Task: estimate the PET-OMAD-S (machine-learned potential) result for a substitutional antimony impurity at the germanium site (SbGe) (site 6 of 7) in tin germanide SnGe<sub>7</sub> (No. 160) (1 out of 28).
Answer: substitutional energy 0.5 eV

Q: What does PBE give for a substitutional oxygen impurity at the nitrogen site (ON) (next to 6 Hf) in hafnium zirconium nitride Hf<sub>2</sub>Zr<sub>2</sub>N<sub>3</sub> (No. 160) (1 out of 12) (remark: doubtful: it includes the strain energy of another functional's geometry)?
A: The substitutional energy is -1.1 eV.